DFT results

1. Zn2HfZrO6 (P4/mmm): SevenNet-l3i5 (machine-learned potential) energy of formation -1.9 eV per atom
2. orthorhombic Sn2GeSiO8 (Cmmm, No. 65), -1.5% biaxial strain in the (010) plane, other dimensions held: PBEsol lowest optical phonon at the zone centre (negative if imaginary) 91.83 cm⁻¹, mean electronic relative permittivity 4.176, long-wavelength refractive index (mean over directions) 2.043
3. trigonal ordered Ge0.75Si0.25 (P-3m1, No. 164), +2% biaxial strain in the (11-20) plane: Tersoff (force field) volume 23 Å³ per atom
4. tetragonal Ni2PtFe3 (P4/mmm, No. 123): PET-OMat-S (machine-learned potential) volume 12 Å³ per atom